Simulation summary

Formula	Symmetry	Method	Remark	Result
hexagonal Hg3Au	P63/mmc	DFT (LDA)	doubtful	density of states within about 0.2 eV of the Fermi level 0.341 states/eV per atom
rhombohedral ZrCrCN	R3m	DFT-r2SCAN	not the ground state	density of states within about 0.2 eV of the Fermi level 0.254 states/eV per atom; mean Fermi velocity 4.081 10⁵ m/s; spin polarisation near the Fermi level 52.93 %; largest spin moment on one atom 2.728 μB